Simulation summary

DFT-PBEsol predicts that MgSn2Sb2 [Cmc21] has a V/N of 27.5 Å³ per atom.